DFT results

With r²SCAN+rVV10, we obtain for the MgMnO6Sc2(11-20) surface [R-3] (10.5 Å thin film) an electron affinity of 4.26 eV.

Calculations on Cd5MgSe2Te4 [P3m1] with DFT-LDA yield a computed widest gap near the Fermi level of 0.265 eV and a computed gap between filled and empty levels of 0.265 eV.